{"formula": "ErTa", "sg": "P-6m2, #187", "xc": "DFT (PBEsol)", "cell volume per atom [A^3/atom]": 21}
{"formula": "Zn2Hg2S2TeSe", "sg": "Pm, #6", "xc": "PET-OMat-S (machine-learned potential)", "bulk modulus [GPa]": 49}
{"formula": "CuZn3O4", "sg": "Amm2, #38", "xc": "MACE-MPA-0 (machine-learned potential)", "remark": "without LO-TO splitting", "highest Γ-point phonon frequency [cm^-1]": 499}
{"formula": "Ga2AlP3", "sg": "P63mc", "xc": "PBEsol+D3(BJ)", "formation energy per atom [eV per atom]": -0.4}
{"formula": "InAlGa2N3P", "sg": "Pm, #6", "xc": "DFT (r2SCAN)", "d_min(In–first shell) [Å]": 2.121, "longest In–X distance (X = first-shell neighbor) [Å]": 2.397}
{"formula": "antiperovskite Cr3GaN", "sg": "Pm-3m, #221", "xc": "hybrid DFT (HSE06)", "calculated band-gap energy [eV]": 0.0}
{"formula": "FePd2Pt", "sg": "Pmmm", "case": "+1.6% uniaxial strain along [010]", "xc": "DFT (PBE)", "magnetic moment [μB per atom]": 1.0}
{"formula": "ZnO", "sg": "R-3m, #166", "case": "on the lattice of NiO", "experiment": "unstrained ZnO (hexagonal): band gap = 3.3 eV (298 K, direct, approximate)", "xc": "DFT-LDA", "calculated band-gap energy [eV]": 1.6}
{"formula": "Ti3CN2", "sg": "C2/m, #12", "case": "-1% biaxial strain in the (001) plane", "xc": "PET-OMat-S (machine-learned potential)", "cell volume per atom [A^3/atom]": 10}
{"formula": "ErCoAgB2", "sg": "I-4m2", "xc": "DFT (PBEsol)", "density of states N(E) averaged over approximately EF ± 0.2 eV [states/eV per atom]": 2.202, "spin polarisation near the Fermi level [%]": -65.16, "highest spin moment of any atom [Bohr magnetons]": 2.605}
{"formula": "VBr3", "case": "sheet, +1.5% biaxial strain in its plane", "xc": "LAK", "remark": "doubtful: the run may have ended in a false, metastable or unconverged electronic or spin state", "electron work function [eV]": 6.0}
{"formula": "YScGaN3", "sg": "P3m1", "case": "-2% biaxial strain in the (0001) plane", "xc": "DFT (PBE)", "static dielectric constant": 50}